Simulation summary

When Ag₂Al₂Se₃Te [C2, #5] is calculated with r2SCAN meta-GGA, the hole mass (harmonic mean over directions) is 0.424 m_e and the highest zone-centre vibration of the computed cell is 353.5 cm⁻¹.

When GaAl₄PN₄ [P1, #1] is calculated with r2SCAN meta-GGA (remark: doubtful), the hole mass (harmonic mean over directions) is 1.242 m_e.

When Zn₄CdS₃Te₂ [P1, #1] is calculated with r2SCAN meta-GGA, the hole mass (harmonic mean over directions) is 0.354 m_e, the highest zone-centre vibration of the computed cell is 302.3 cm⁻¹ and the energy of mixing from Zn5S3Te2 and Cd5S3Te2 in the C2 structure is 7.944 meV/atom.

We ran HSE06 hybrid DFT on ordered Hf₀.₅Ti₀.₅S₂ [Pmn2₁, #31] and found that its hole mass (harmonic mean over directions) is 0.881 m_e.

We ran rMGGAC on Rb₂H₂SSe [Pm, #6] and found that its hole mass (harmonic mean over directions) is 1.213 m_e.

We ran DFT (PBEsol) on Sr₂ScO₃Cl [P4/nmm, #129] and found that its hole mass (harmonic mean over directions) is 1.697 m_e, its shear modulus (Hill average) is 46.26 GPa, its Young's modulus (Hill average) is 116.4 GPa, its elastic constant C11 is 158.3 GPa and its elastic constant C12 is 70.28 GPa.

When LuNbO₄ (lutetium niobate) [Pban, #50] is calculated with BLYP+U (remark: doubtful), the hole mass (harmonic mean over directions) is 1.966 m_e.

When CuNb₂O₆ (copper niobate) [P1̄, #2] is calculated with optPBE-vdW (remark: not the ground state; doubtful: the gap is so narrow that the bands may be inverted), the hole mass (harmonic mean over directions) is 1.312 m_e.